## Hf3ZnN (Cmcm, #63)
r2SCAN+rVV10, for the best-conducting or the mean polarisation results
remark: above a zero of ε1 at 1.53 eV that is too damped to count
ħω_p of the lowest plasmon (most conductive polarisation or polarisation average): 16.91 eV

## Sc2SbTe (R-3m)
r2SCAN, for the best-conducting or the mean polarisation results
remark: above a zero of ε1 at 1.06 eV that is too damped to count
ħω_p of the lowest plasmon (most conductive polarisation or polarisation average): 16.05 eV